DFT results

Calculations on KAs4O6I (space group P6/mmm, no. 191) with G0W0 with the Bethe-Salpeter equation (from r2SCAN) (remark: estimated for the indirect exciton, with the direct one at 4.61 eV) yield a calculated optical gap E_opt from G_0W_0 plus the Bethe-Salpeter equation of 4.09 eV.
Calculations on TlBiO2 (space group P2/c, no. 13) with G0W0 with the Wannier-Mott model (from r2SCAN) (remark: estimated for the indirect exciton, with the direct one at 2.07 eV, and with the binding by the Wannier-Mott model) yield a calculated optical gap E_opt from G_0W_0 plus the Bethe-Salpeter equation of 1.91 eV.
With G0W0 with the Wannier-Mott model (from r2SCAN), we obtain for Tl3GaS3 (space group P-1, no. 2) (remark: estimated for the indirect exciton, with the direct one at 2.26 eV, and with the binding by the Wannier-Mott model) a calculated optical gap E_opt from G_0W_0 plus the Bethe-Salpeter equation of 2.01 eV.
With G0W0 with the Bethe-Salpeter equation (from r2SCAN), we obtain for ZnAl2O4 spinel (space group Fd-3m) a calculated optical gap E_opt from G_0W_0 plus the Bethe-Salpeter equation of 6.77 eV, an energy of the lowest-lying direct excitonic state at the G₀W₀+BSE level of 6.79 eV and a calculated Eb of the optical-gap exciton of 0.44 eV.
With G0W0 with the Bethe-Salpeter equation (from r2SCAN), we obtain for Al2(SeO3)3 (space group P63/m) a calculated optical gap E_opt from G_0W_0 plus the Bethe-Salpeter equation of 6.45 eV, an energy of the lowest-lying direct excitonic state at the G₀W₀+BSE level of 6.46 eV and a calculated Eb of the optical-gap exciton of 1.26 eV.
With G0W0 with the Bethe-Salpeter equation (from r2SCAN), we obtain for spinel CdRh2O4 a calculated optical gap E_opt from G_0W_0 plus the Bethe-Salpeter equation of 1.91 eV, an energy of the lowest-lying direct excitonic state at the G₀W₀+BSE level of 1.91 eV and a calculated Eb of the optical-gap exciton of 0.26 eV.